- Cd1 Cl3 Rb1 [Pnma], cadmium vacancy (VCd), in the growth environment that most promotes this defect: r²SCAN+rVV10 with HSE06 band edges formation energy E_f of the defect with charge +2 for a Fermi level at the top of the valence band 1.81 eV, formation energy E_f of the defect with charge +1 for a Fermi level at the top of the valence band 2.38 eV, formation energy E_f of the defect with charge 0 for a Fermi level at the top of the valence band 3.04 eV, formation energy E_f of the defect with charge -1 for a Fermi level at the top of the valence band 4.14 eV, formation energy E_f of the defect with charge -2 for a Fermi level at the top of the valence band 6.92 eV